DFT results

DFT (PBEsol) predicts that stranskiite (CuZn2As2O8) (ε_biax = +2.25% in the (010) plane) has a maximum distance from Cu to its first-shell neighbors of 1.991 Å and an εzz (z normal to the (010) plane) of -2.296 %.

DFT (PBEsol) predicts that Ag3Cu2NiSn2 (No. 38) has a maximum distance from Cu to its first-shell neighbors of 3.101 Å.

DFT (r2SCAN) predicts that Cu8SbAs3 (No. 38) (ε_biax = -1% in the (010) plane) has a maximum distance from Cu to its first-shell neighbors of 2.770 Å and an εzz (z normal to the (010) plane) of 1.046 %.

PBE+D3(BJ) predicts that Cu6STe5 (No. 25) (ε_biax = +0.5% in the (001) plane) has a maximum distance from Cu to its first-shell neighbors of 2.706 Å and an εzz (z normal to the (001) plane) of -0.721 %.

DFT (PBEsol) gives CuSbS2 (No. 62) (uniaxial [001] strain of +0.5%) a maximum distance from Cu to its first-shell neighbors of 2.289 Å and a mean strain normal to the load axis of -0.140 %.

PBE+D3(BJ) gives CuInCl4 (P2/m) (at 2 GPa) a maximum distance from Cu to its first-shell neighbors of 2.525 Å and a volumetric strain of -7.378 %.

DFT (PBEsol) gives Pt2NiAg2Cu7 (No. 47) (ε_biax = -2.4% in the (001) plane) a maximum distance from Cu to its first-shell neighbors of 2.766 Å and an εzz (z normal to the (001) plane) of 3.313 %.

DFT (PBE) predicts that PtCu2 (No. 12) (ε_biax = +2% in the (001) plane) has a maximum distance from Cu to its first-shell neighbors of 2.799 Å and an εzz (z normal to the (001) plane) of -1.777 %.

DFT-LDA gives Ag3Cu3Sn2 (No. 25) a maximum distance from Cu to its first-shell neighbors of 3.054 Å.

DFT (PBEsol) gives NbCoCu (No. 74) (ε_biax = -0.8% in the (001) plane) a maximum distance from Cu to its first-shell neighbors of 2.385 Å and an εzz (z normal to the (001) plane) of 0.844 %.

PBE+D3(BJ) gives CuAlF4 (No. 65) (P = 1 GPa) a maximum distance from Cu to its first-shell neighbors of 2.172 Å and a volumetric strain of -2.264 %.

DFT (PBEsol) predicts that CuCr2S2Te2 (No. 8) (ε_biax = -2.25% in the (100) plane) has a maximum distance from Cu to its first-shell neighbors of 2.522 Å and an εzz (z normal to the (100) plane) of 2.375 %.

DFT (PBEsol) gives CuCoNi2Al4 (No. 47) a maximum distance from Cu to its first-shell neighbors of 2.523 Å.

DFT (r2SCAN) predicts that Cu3Se2 (Cmm2) (-2.4% biaxial strain in the (001) plane) has a maximum distance from Cu to its first-shell neighbors of 2.593 Å and an εzz (z normal to the (001) plane) of 3.067 %.

DFT (PBEsol) gives NiCu7 (C2/m) (+2.4% biaxial strain in the (001) plane) a maximum distance from Cu to its first-shell neighbors of 2.608 Å and an εzz (z normal to the (001) plane) of -1.756 %.

DFT (PBEsol) predicts that NiAgCu2 (P2) (+1.5% biaxial strain in the (001) plane) has a maximum distance from Cu to its first-shell neighbors of 2.727 Å and an εzz (z normal to the (001) plane) of -1.125 %.